First-principles data

Task: estimate the B3LYP-D4/C-PCM result for the third transition state in the aqueous cleavage of the Si-Si bond of SiH(SiH3)(OH)-SiH3 (a cluster model of silicon) by F⁻ with NH4⁺ (3 further explicit waters, etchant at 1 mol/L, its parts already together, associative path; at this point: H transfer).
Answer: Si-Si distance (bond to the leaving group) 4.024 Å and magnitude of the imaginary frequency 852 cm-1

Q: What does ωB97X-D3(BJ) give for the gas-phase oxidative addition NbHCp2 + Si2H6 → NbH(SiH3)2Cp2?
A: The Si-Si distance (broken bond, in the product) is 4.25 Å, the Si-Si Mayer bond order (broken bond, in the product) is 0.00, the Nb-Si distance (new bond in the product) is 2.56 Å, the Nb-Si Mayer bond order (new bond in the product) is 0.90 and the Hirshfeld charge on the Nb in the product is 0.36 e.

Task: estimate the B3LYP-D4/C-PCM result for the fourth transition state in the aqueous oxidation of the Si-Si bond of SiF3-SiH2SiH3 (a cluster model of silicon) by HO2⁻ (3 further explicit waters, etchant at 1 mol/L, multistep oxidation; at this point: 2 Si-O bonds form, Si-Si breaks, O-O breaks and H transfer).
Answer: Si-Si distance (bond to the leaving group) 2.462 Å and magnitude of the imaginary frequency 399 cm-1

Task: estimate the B3LYP-D4/C-PCM result for the first transition state in the aqueous cleavage of the Si-Si bond of SiH2-Si on an edge of a ten-atom cage cut from silicon and capped with H, as on a (100) face (a cluster model of silicon) by water (helped by NH3) (3 further explicit waters, etchant at 1 mol/L, direct path with no adduct; at this point: Si-O forms, Si-Si breaks and H transfer).
Answer: Si-Si distance (bond to the leaving group) 2.500 Å, magnitude of the imaginary frequency 897 cm-1, Si-O distance (forming bond) 1.980 Å and angle between the forming bond and the bond to the leaving group 173 degrees

Q: What does B3LYP-D4/C-PCM give for the third transition state in the aqueous cleavage of the Si-Si bond of SiH3-SiH3 (a cluster model of silicon) by HF2⁻ (2 further explicit waters, etchant at 1 mol/L, associative path; at this point: Si-F forms and 3 H transfers)?
A: The Si-Si distance (bond to the leaving group) is 4.208 Å, the magnitude of the imaginary frequency is 185 cm-1, the Si-F distance (forming bond) is 2.208 Å and the angle between the forming bond and the bond to the leaving group is 100 degrees.

Task: estimate the B3LYP-D4/C-PCM result for the second transition state in the aqueous oxidation of the Si-Si bond of SiF3-SiH2PH2 (a cluster model of phosphorus-doped silicon) by peracetic acid (3 further explicit waters, etchant at 1 mol/L, multistep oxidation; at this point: 2 Si-O bonds form, Si-Si breaks and O-O breaks).
Answer: Si-Si distance (bond to the leaving group) 2.435 Å, magnitude of the imaginary frequency 468 cm-1, Si-O distance (forming bond) 2.807 Å and angle between the forming bond and the bond to the leaving group 106 degrees

Task: estimate the ωB97X-D3(BJ) result for an intermediate of the gas-phase oxidative addition Ru(CH2CHCH2)2 + Si2H6 → Ru(CH2CHCH2)2(SiH3)2 (singlet, with both the old and the new bonds).
Answer: Si-Si distance (bond that the reaction breaks) 2.25 Å, Si-Si Mayer bond order (bond that the reaction breaks) 0.98, Ru-Si distance (bond that the reaction forms) 2.51 Å and Ru-Si Mayer bond order (bond that the reaction forms) 0.47

Task: estimate the B3LYP-D4/C-PCM result for the first intermediate in the aqueous cleavage of the Si-Si bond of Si(SiH3)F2-SiH3 (a cluster model of silicon) by F⁻ (1 further explicit water, etchant at 1 mol/L, associative path; at this point: adduct).
Answer: Si-Si distance (bond to the leaving group) 2.356 Å

Q: What does B3LYP-D4/C-PCM give for the second transition state in the aqueous oxidation of the Si-Si bond of SiH-Si at a corner of a ten-atom cage cut from silicon and capped with H, as on a (111) face (a cluster model of silicon) by H2O2 with F⁻ (3 further explicit waters, etchant at 1 mol/L, its parts already together, multistep oxidation; at this point: Si-O forms, Si-Si breaks, O-O breaks and 4 H transfers)?
A: The Si-Si distance (bond to the leaving group) is 2.508 Å, the magnitude of the imaginary frequency is 494 cm-1, the Si-O distance (forming bond) is 2.512 Å and the angle between the forming bond and the bond to the leaving group is 41 degrees.

Q: What does B3LYP-D4/C-PCM give for the first-formed intermediate of Si-Si bond scission in Si(SiH3)2(OH)-SiH3 (cluster model of silicon) by OH⁻ in aqueous solution (6 further explicit waters, etchant at 1 mol/L, associative path; at this point: adduct)?
A: The Si-Si distance (bond to the leaving group) is 2.358 Å.

Q: What does B3LYP-D4/C-PCM give for the first intermediate in the aqueous cleavage of the Si-Si bond of Si(OH)-Si at a corner of a ten-atom cage cut from silicon and capped with H, as on a (111) face (a cluster model of silicon) by water (helped by H3PO4) (3 further explicit waters, etchant at 1 mol/L, associative path; at this point: adduct)?
A: The Si-Si distance (bond to the leaving group) is 2.892 Å.

Q: What does B3LYP-D4/C-PCM give for the second transition state in the aqueous oxidation of the Si-Si bond of SiF2-Si on an edge of a ten-atom cage cut from silicon and capped with H, as on a (100) face (a cluster model of silicon) by H2SO5 (3 further explicit waters, etchant at 1 mol/L, its parts already together, multistep oxidation; at this point: Si-O forms, Si-Si breaks, O-O breaks and H transfer)?
A: The Si-Si distance (bond to the leaving group) is 2.429 Å and the magnitude of the imaginary frequency is 350 cm-1.